Computed values

(0001)-cut slab of B4 (wurtzite, P63mc) GaN with 6 cationic layers and vacuum on both sides, 2×2 in-plane cell, positive termination decorated with Cl⁻ and negative termination with H⁺, 4 of each per 35 Å²; r2SCAN+rVV10 (remark: not checked against measurements; the relaxation didn't fully converge); change from the bulk in the spacing between cation layers 1 and 2 (counted from the polarization's positive face) 0.3 %; change from the bulk in the spacing between cation layers 2 and 3 (counted from the polarization's positive face) 0.4 %; change from the bulk in the spacing between cation layers 3 and 4 (counted from the polarization's positive face) 0.5 %; change from the bulk in the spacing between cation layers 4 and 5 (counted from the polarization's positive face) 0.5 %; change from the bulk in the spacing between cation layers 5 and 6 (counted from the polarization's positive face) 0.8 %
a free-standing (011) film of 8 cation layers cut from polar orthorhombic (Pca21) ZrO2, polar axis c, with 3 × (O replaced by 2 F) on each face per 38 Å² cell; r2SCAN+rVV10 (remark: not checked against measurements); change from the bulk in the spacing between cation layers 1 and 2 (counted from the polarization's positive face) -11.0 %; change from the bulk in the spacing between cation layers 2 and 3 (counted from the polarization's positive face) 8.2 %; change from the bulk in the spacing between cation layers 3 and 4 (counted from the polarization's positive face) 1.6 %; change from the bulk in the spacing between cation layers 4 and 5 (counted from the polarization's positive face) 1.6 %; change from the bulk in the spacing between cation layers 5 and 6 (counted from the polarization's positive face) -1.4 %; change from the bulk in the spacing between cation layers 6 and 7 (counted from the polarization's positive face) 9.9 %